VCr5 (Cmmm), (010)-oriented surface, 6.0 Å thick layer / r²SCAN+rVV10 / calculated band gap 0.00 eV
YSc2Pd4Zn (R-3m), (11-20)-oriented surface, 6.8 Å thick layer / HISS / calculated band gap 0.00 eV